Computed values

We ran r²SCAN+rVV10 on amorphous Zr54La38Ba8 oxide (remark: a learned potential made the glass) and found that its specific mass is 5.72 g/cm³.